DFT results

Crystal & Symmetry & System & Theory & Remark & Result \\
\hline
amorphous In-Ga-Zn-O (In:Ga:Zn = 2:1:3) & - & Ga atom (bonded to 5 O at 1.89 to 2.07 Å), quenched sample no. 5, free of defects & LAK on r2SCAN geometries & such values missed their lab check; a learned potential made the glass & C_Q(⁷¹Ga) 10.0 MHz \\
H$_3$PO$_4$-mediated Al–N bond scission in the AlN model cluster AlF$_2$(H$_2$O)-NHAl(OH)$_2$(H$_2$O) in water & - & 3 additional explicit water molecules, 1 M etchant, pathway in which the metal first binds the incoming group & ωB97M-V/SMD//B3LYP-D4 & this method missed its lab check; includes the metal's uptake of water; the metal may hold too few waters; forms with a further bridge, which can be much lower, were left out & electronic energy of the entrance-channel complex relative to the separated-reactant asymptote -126.0 kJ mol⁻¹; relative electronic energy of TS1 (Al–O bond forming, separated reactants = 0) -102.1 kJ mol⁻¹; electronic energy of the intermediate (bond intact, new non-water ligand on the metal) relative to separated reactants -138.1 kJ mol⁻¹; electronic energy of the product complex relative to the isolated reactants -189.4 kJ mol⁻¹ \\
amorphous In-Ga-Zn-O (In:Ga:Zn = 1:4:1) & - & Ga atom (bonded to 4 O at 1.82 to 1.88 Å) (the highest in coupling of 3 such), quenched sample no. 3, free of defects & r2SCAN with semicore states & such values missed their lab check; a learned potential made the glass & C_Q(⁷¹Ga) 23.3 MHz \\
3C-SiC & F-43m & Sc on Si's site, 3C polytype, charge 0, spin 1/2, about C3v symmetry & PBEsol on HSE06 geometries & - & total carbon spin population 0.83 electrons; total scandium spin population 0.10 electrons; total silicon spin population 0.07 electrons \\
InP (indium phosphide) & - & beryllium-for-indium substitution paired with antisite phosphorus on the indium sublattice, charge +1, Cs symmetry, atom: the defect's P, with 4 P as neighbours & r2SCAN meta-GGA & further local modes may be missing; the cell may be too small & Einstein wavenumber ν̃_E in the stiffest direction with the remaining atoms held fixed 320 cm⁻¹; Einstein wavenumber along the intermediate principal axis (all other atoms fixed) 314 cm⁻¹; single-atom vibrational frequency in the softest direction with all other atoms frozen 310 cm⁻¹ \\
ZnO, layered hexagonal, buckling suppressed by constraint, Ca dopant on 8.33% of cation sites & - & epitaxially strained to the (0001) plane of the wurtzite phase at 0% biaxial strain, single Zn$_{44}$Ca$_4$O$_{48}$ SQS & HSE06 on r2SCAN+rVV10 geometries & not checked against measurements & energy difference from the wurtzite film, E − E$_{film}$(wurtzite) 252.4 meV per formula unit \\
monoclinic ZrO2 & P21/c & La on Zr's site next to interstitial H, charge 0, atom: O with 1 H at 0.98 Å, 2 Zr at 2.20 Å, 1 La at 2.46 Å and 1 O at 2.55 Å, 1.0 Å from the defect & r2SCAN ΔSCF & such values missed their lab check & O 1s binding energy shift with respect to the corresponding site in the pristine bulk 1.80 eV; O 1s binding energy minus its site-averaged value in the defect-free lattice 1.58 eV; O 1s initial-state CLS vs. the equivalent site in defect-free bulk 1.06 eV; final-state contribution to the O 1s core-level shift relative to the same site in the perfect crystal 0.74 eV \\
Ni$_3$Si (nickel silicide) & Pm$\bar{3}$m & niobium-for-nickel substitution & r2SCAN meta-GGA & not checked against measurements & solution energy of Nb relative to bulk Nb and bulk Ni 1.25 eV \\